{"formula": "HfO4Zr", "sg": "Pc", "case": "V_O–Ga_Hf pair, polar orthorhombic phase, Hf and Zr in alternate (001) planes, charge -2, spin 1/2, on the O site with 2 Hf and 1 Zr at a mean 2.11 Å, about C1 symmetry, nucleus: Zr with 7 O at 2.04 to 2.25 Å, 3.52 Å from the atom with the most spin", "xc": "hybrid DFT (HSE06)", "remark": "hardly checked against measurements for such a metal; the orbital term is left out, and may be large; the isotropic part lacks core polarization", "anisotropic component (A∥ − A_iso)/2 of the ⁹¹Zr hyperfine tensor [MHz]": -0.80}
{"formula": "bare (110)-oriented Mo", "case": "band of the Zn-C stretch of CH2 bonded to C and Zn (one mode per cell) at the reacting site after the step ZnEt2 → ZnEt* + Et*, 1.1 nm² cell", "xc": "r²SCAN+rVV10", "remark": "the product may have lower forms", "bond length averaged over the stretching bonds [Å]": 1.969, "Cartesian IFC between the bonded atoms in the bond direction [eV/Å²]": 8.9}
{"formula": "the reaction SiH2I2* → SiH2I* + I* on Si-terminated PtSi(011) (axes b < a < c) precovered with 17.7 Pt per nm²", "case": "1.58 nm² cell", "xc": "harmonic transition-state theory on rev-vdW-DF2", "remark": "this method missed its lab check on clean surfaces' barriers; an adsorbed state may be short-lived; it may split as it lands; the saddle is mainly another motion than the bond's breaking; further bonds break past the saddle", "log10 of the rate constant of the forward reaction in s⁻¹ at 200 °C": 10.6, "log10 of the rate constant of the forward reaction in s⁻¹ at 300 °C": 10.9, "log10 of the rate constant of the forward reaction in s⁻¹ at 400 °C": 11.1}
{"formula": "reaction Rh(C2H4)2(acac)* + O* → Rh(CH3C(O)CHC(CH2)O)(C2H4)2* + OH* on Rh(111) precovered with 7.6 O per nm²", "case": "1.57 nm² cell, acac: acetylacetonate", "xc": "rev-vdW-DF2", "remark": "this method missed its lab check on clean surfaces' barriers; the layer has a lower arrangement that the search missed; the layer rearranges into a higher form than its reference, and a lower one may exist; the search may have missed a lower arrangement of the layer", "activation energy relative to the separately adsorbed reactants [eV]": 1.25}
{"formula": "hexagonal La2O3", "sg": "P-3m1", "case": "N on O's site next to Si on La's site, charge +1, spin 1/2, on the O site with 6 La at a mean 2.73 Å, about Cs symmetry, nucleus: La with 6 O at 2.37 to 2.68 Å and 1 N at 2.69 Å, 2.69 Å from the atom with the most spin, mean of 2 alike", "xc": "DD-PBE0 on HSE06 geometries", "remark": "this charge is never the stable one", "Voronoi atomic spin population ρ [electrons]": -0.001}
{"formula": "a-GaZnO (Ga:Zn = 2:1)", "case": "O atom (bonded to 2 Ga and 1 Zn; 3.23 Å from the defect) at interstitial H (charge +1; as a hydroxyl; nearest metals Ga at 2.4 Å, Ga at 2.6 Å, Zn at 2.6 Å, Ga at 2.6 Å and Zn at 3.2 Å)", "xc": "LAK on r²SCAN geometries", "remark": "such values missed their lab check; a learned potential made the glass", "oxygen-17 quadrupolar coupling C_Q [MHz]": 5.02}
{"formula": "boron substituting for carbon with added hydrogen close to the interface of SiO2 with the (0001) and (000-1) faces of 4H-SiC", "case": "6.4 Å into the 4H-SiC from interface 1, the Si face, (0001), of 4H-SiC against SiO2", "xc": "DFT (r2SCAN)", "remark": "one site in one model; not checked against measurements", "H trapping energy relative to the H interstitial 7.0 Å into 4H-SiC (positive = bound), EF = EV of 4H-SiC [eV]": 1.22, "Eb (positive = bound) vs. H_i at 7.0 Å depth in 4H-SiC, EF = (EV + EC)/2 of 4H-SiC [eV]": 1.61}
{"formula": "the aqueous oxidation of the In-P bond of In(OH)2(H2O)-PH2 (a cluster model of InP) by H2O2", "case": "1 further explicit water, etchant at 1 mol/L, multistep oxidation", "xc": "ωB97M-V/C-PCM//B3LYP-D4", "remark": "this method missed its lab check; includes the metal's uptake of water; the metal may hold too few waters", "ΔG(separated reactants → product complex) at 25 °C [kJ/mol]": -312.1}
{"formula": "gas-phase addition of HI to OsO4 to form OsO3(OH)I", "xc": "ωB97X-D3(BJ)", "reaction entropy change ΔS at 298 K and a pressure of 1 bar [J/(mol K)]": -125.0, "ΣZPE(products) − ΣZPE(reactants) [kJ/mol]": 17.9}
{"formula": "Ga vacancy holding 2 added H near the Al2O3-on-GaN(0001) interface", "case": "0.8 Å into the GaN from interface 1, the Ga face, (0001), of GaN against Al2O3", "xc": "hybrid DFT (HSE06)", "remark": "one site in one model", "total spin magnetization in charge state +5 [μ_B]": 0.00}
{"formula": "SiO2 on Si(001) (model 3)", "case": "Si atom (bonded to 1 H at 1.49 Å and 3 Si at 2.27 to 2.36 Å; bonded to the added H; 2.0 Å into the Si from the interface) at a Si vacancy with added H (charge +1; 3.1 Å into the Si from the interface) in a stack", "xc": "HSE06 ΔSCF", "remark": "atoms' shifts narrowly missed their lab check; one small model of the interface; atoms move off their sites; the frozen core made Si's shifts 12% too large in test molecules", "silicon 2p core-electron binding energy relative to its average inside the Si with the defect absent [eV]": 0.10}
{"formula": "rhombohedral AlLaO3", "sg": "R-3c", "case": "C_La defect", "xc": "G0W0@r²SCAN + r²SCAN relaxation energies", "remark": "r2SCAN misplaces the host's 4f levels; the host's gap may be too narrow; not converged with the cell's size; not checked against measurements", "ε(+1/-1) − Ev [eV]": 3.23, "ε(-1/-2) − Ev [eV]": 4.73}
{"formula": "(-111) face of monoclinic-phase HfO2 hydroxylated to 2.3 terminal and 2.3 bridging OH nm⁻² with 2.3 coadsorbed H2O nm⁻²", "case": "Mo atom (bonded to 6 C) of intact adsorbed Mo(CO)6, coverage 0.76 per nm²", "xc": "r²SCAN on r²SCAN+rVV10 geometries", "ground-state Bader charge of Mo [e]": 1.40, "Bader atomic charge q(Mo) in the core-hole final state, hole charge counted [e]": 1.12, "gain in QTAIM electron population of the adsorbate due to the core hole (exaggerates the charge transfer)": 0.06}
{"formula": "amorphous InGaZnO4 (cooled at 3 K/ps)", "case": "O atom (neighbours Ga at 1.79 Å (which has 4 O), Ga at 1.84 Å (4 O), In at 2.23 Å (6 O)), defect-free, quenched sample 5, 1 eV broadening, energy scale calibrated to ZnO's measured peak", "xc": "LAK with a full core hole on r²SCAN geometries", "remark": "not checked against measurements; a learned potential made the glass", "O K-edge absorption intensity at the top of peak 1 of 3 (as a cross section) [Mb]": 0.81, "O K-edge absorption cross section at the 2nd of 3 peaks [Mb]": 0.95, "O K-edge absorption cross section at the 3rd of 3 peaks [Mb]": 0.34}
{"formula": "Nb", "sg": "Im-3m", "case": "Ir_i defect", "xc": "optB86b-vdW on r²SCAN geometries", "remark": "not checked against measurements", "solution energy of Ir relative to bulk Ir [eV]": 2.15}
{"formula": "6-layer WS2 polytype stacked AbA CaC BcB CaC AbA BcB (anion sites in capitals, lettered from the bottom)", "case": "sites lettered from the bottom, anions in capitals", "xc": "HSE06 on r²SCAN+rVV10 geometries", "remark": "not checked against measurements", "projected weight of the lowest-energy conduction band state on layer 5 from the bottom [%]": 0.00, "projected weight of the lowest-energy conduction band state on layer 6 from the bottom [%]": 0.00}
{"formula": "gas-phase dissociative ionization e⁻ + ScCl2(SMe) → ScCl2 + SMe⁺ (rearranged) + 2 e⁻", "xc": "CCSD(T)//ωB97X-D3(BJ)", "remark": "not checked against measurements", "Eth (thermochemical, 0 K) [eV]": 11.90}
{"formula": "clean GaN(10-10) surface", "case": "Si atom (in Cl3Si; bonded to 3 Cl, and to N of the surface) of reacted SiCl4 (split into Cl3Si (on Ga and N) and Cl (on Ga)), coverage 1.01 per nm²", "xc": "r²SCAN+rVV10", "remark": "other products may be lower", "minimum Si–Cl bond length [Å]": 2.02, "Si-Cl bond length (max) [Å]": 2.15, "Si–N bond length to the surface [Å]": 1.72, "vertical position with respect to the top non-H surface atom prior to adsorption [Å]": 1.9}
{"formula": "amorphous In-Ga-Zn oxide (In:Ga:Zn = 2:1:3)", "case": "Zn atom (bonded to 4 O; 3.12 Å from the defect) at an O vacancy (charge +2; the missing O was bonded to 2 In and 1 Zn; nearest metals Zn at 2.1 Å, In at 2.4 Å, In at 2.8 Å, Zn at 3.1 Å and Zn at 3.1 Å)", "xc": "DFT (r2SCAN)", "remark": "such values missed their lab check; a learned potential made the glass; includes a lasting rearrangement of the glass", "electric quadrupole interaction constant C_Q(⁶⁷Zn) [MHz]": 16.3, "EFG asymmetry parameter η": 0.84}
{"formula": "the transition state of the gas-phase protolysis SiH(CH3)(NH2)2 + NH3 → SiH(NH2)3 + CH4", "case": "singlet path", "xc": "ωB97X-D3(BJ)", "imaginary frequency magnitude [cm^-1]": 1327, "internuclear distance R(Si–H) of the additional bond between the two reactant fragments [Å]": 1.92, "Si-H MBO (additional reactant–reactant bond)": 0.14, "Hirshfeld group charge Q of the atoms originating from the first reactant [e]": -0.18}
{"formula": "2H-MoS2", "sg": "P63/mmc", "case": "N on S's site next to N on S's site, 2H polytype, at the measured lattice, charge 0, D3h symmetry", "xc": "DFT (PBEsol)", "remark": "the structure may be metastable in r2SCAN", "N–N bond length at the defect [Å]": 1.501}
{"formula": "W(CH3)Br4 adsorbed on W(110)", "xc": "optB88-vdW//rev-vdW-DF2", "remark": "the same calculation in rev-vdW-DF2 missed its lab check; some starts fell apart, so it may be short-lived", "ΔE_form (ref. W(s), HBr(g), CH4(g), H2(g)) [eV]": -5.45}
{"formula": "reaction Ir(CH2CHCHCH2)(Cp)* → Ir(CH2CHCHCH2)* + (Cp)* on Ir(211) precovered with 1.6 (Cp) per nm²", "case": "1.82 nm² cell", "xc": "optB88-vdW//rev-vdW-DF2", "remark": "the same calculation in rev-vdW-DF2 missed its lab check on clean surfaces' barriers; the barrier may be too high, as the path starts above the reactants' lowest state; the clean surface was searched harder than the layer; DFT didn't follow the whole path; the clean surface's value is doubtful; it binds differently on the clean surface", "difference in gas-referenced transition-state energy between the covered and clean surfaces (covered − clean) [eV]": 2.10}
{"formula": "Si–C bond cleavage by aqueous HF2⁻ in the low-k organosilicate cluster model Si(OH)3-CH3", "case": "no further explicit waters, etchant at 1 mol/L, associative path", "xc": "r²SCAN-D4/SMD//B3LYP-D4", "remark": "this method missed its lab check; B3LYP-D4 and ωB97M-V disagree, so the saddle may be misplaced; with so few waters the barrier may be far off", "overall free-energy barrier ΔG‡ (25 °C, largest climb from the reactants or any earlier minimum) [kJ/mol]": 135.0, "decadic logarithm of the Eyring–Polanyi rate per bond in s⁻¹ at 25 °C with etchant at 1 mol dm⁻³": -10.9}